Simulation summary

formula, symmetry, case, functional, result
KAlTe2, #122, -, HSE06, calculated direct gap E_g^dir 2.94 eV; calculated band gap including spin-orbit coupling 2.80 eV
KTi6Bi2, #123, -, r2SCAN, root mean square Fermi velocity 2.20 10⁵ m/s; Drude plasma frequency for E ∥ a 2.09 eV; plasma frequency ω_p along b 2.09 eV; plasma frequency for light polarized along c 1.89 eV
Zn5Ga12O2N14, #6, -, Boltzmann equation in r²SCAN, ratio of coherence conductivity κ_c to total lattice thermal conductivity κ_L at room temperature (BTE with the r2SCAN functional) 1.28 %; r2SCAN average phonon linewidth-to-frequency ratio at room temperature 0.6 %
Cu4Ti11S24, #2, treated as non-magnetic, HSE06, calculated E_g 0.66 eV
ZnSi5As2, P-4m2, -, HSE06, calculated E_g 0.78 eV
Mg3Ga3N5 (11-20) surface, #160, -, r2SCAN, surface formation energy 1.66 J/m²
Li4Fe2Cr3V3O16, #8, -, r²SCAN+U, calculated E_g 0.74 eV
rhenium triboride, #164, -, r2SCAN, atomic volume 8.4 Å³ per atom